DFT results

| formula | theory | remark | result |
|---|---|---|---|
| surface reaction CH2CHCHC(ads) + O(ads) → CHCHCHC(ads) + OH(ads) on Ru(10-11) | harmonic transition-state theory on r2SCAN+rVV10//rev-vdW-DF2 | the same calculation in rev-vdW-DF2 missed its lab check on barriers; a lower path, on which other bonds change too, may exist | log10 of the forward rate constant in s⁻¹ (200 °C, per site at unit coverages) -3.1; log10 of the forward rate constant in s⁻¹ (300 °C, per site at unit coverages) -0.3; log10 of the forward rate constant in s⁻¹ (400 °C, per site at unit coverages) 1.7; log10 of the backward rate constant in s⁻¹ (300 °C, per site at unit coverages) 0.1 |
| bond scission of adsorbed SiHI2 that gives SiI2* and H* on molybdenum (111) | harmonic transition-state theory on optB88-vdW//rev-vdW-DF2 | the same calculation in rev-vdW-DF2 missed its lab check on barriers; the path may rise further; only an estimate, as no saddle converged; further bonds break past the saddle | log10 of the forward rate constant in s⁻¹ (200 °C) 12.1; log10 of the forward rate constant in s⁻¹ (300 °C) 12.2; log10 of the forward rate constant in s⁻¹ (400 °C) 12.2; log10 of the backward rate constant in s⁻¹ (300 °C, per site at unit coverages) 7.9 |
| bond scission of adsorbed PF2O that gives PFO* and F* on rhodium (111) | harmonic transition-state theory on RPBE//rev-vdW-DF2 | - | log10 of the forward rate constant in s⁻¹ (200 °C) -0.7; log10 of the forward rate constant in s⁻¹ (300 °C) 1.7; log10 of the forward rate constant in s⁻¹ (400 °C) 3.3; log10 of the backward rate constant in s⁻¹ (300 °C, per site at unit coverages) 7.3 |
| the reaction CCHCH2CCCH2CH2CHO* + O* → CCHCH2CCCH2CH2CO* + OH* on Ir(211) | harmonic transition-state theory on RPBE//rev-vdW-DF2 | - | log10 of the forward rate constant in s⁻¹ (200 °C, per site at unit coverages) -2.1; log10 of the forward rate constant in s⁻¹ (300 °C, per site at unit coverages) 0.6; log10 of the forward rate constant in s⁻¹ (400 °C, per site at unit coverages) 2.5; log10 of the backward rate constant in s⁻¹ (300 °C, per site at unit coverages) -5.0 |